| Compound | Space group | Case | Theory | Remark | m_loc (solute) [μB] | Change in total magnetic moment due to the defect [μB] |
|---|---|---|---|---|---|---|
| face-centered cubic Ag | - | substitutional Ta (TaAg) | DFT (PBEsol) | - | 0.0 | 0.0 |
| hcp Ru | - | pair made of the vacancy and substitutional Cr (VRu–CrRu), in the lowest-energy configuration along its migration path | RPBE | - | 0.0 | 0.0 |
| Rh | Fm-3m | Cr on Rh's site | RPBE | - | 1.8 | 0.7 |
| bcc W | - | substitutional Fe (FeW) | RPBE | - | 2.4 | 2.9 |
| fcc Co | - | substitutional Mo (MoCo) | RPBE | - | -0.4 | -3.7 |
| MnP-type NiSi | - | pair made of a Ni vacancy defect and Mn at the Ni position (VNi–MnNi), in the lowest-energy configuration along its migration path | RPBE | not checked against measurements | 1.1 | 1.1 |
| Ni | No. 225 | substitutional Y (YNi) | RPBE | - | -0.1 | -3.3 |
| face-centered cubic Ir | - | substitutional Mn (MnIr) | RPBE | - | 2.8 | 2.2 |
| Au | No. 225 | substitutional Mo (MoAu) | DFT (PBEsol) | - | 1.6 | 2.5 |
| bcc Fe | - | substitutional vanadium | DFT (PBEsol) | - | -0.8 | -3.1 |
| Cu | No. 225 | pair made of the vacancy and substitutional vanadium, in the lowest-energy configuration along its migration path | DFT (PBEsol) | - | 1.5 | 2.2 |
| alpha-Al | - | substitutional Cr (CrAl) | RPBE | - | 2.4 | 2.5 |